Computed values

Ta3Nb [Fm-3m, cubic] / optB88-vdW (remark: doubtful: it includes the strain energy of another functional's geometry) / energy of mixing from Ta and Nb in the Im-3m structure -1.343 meV/atom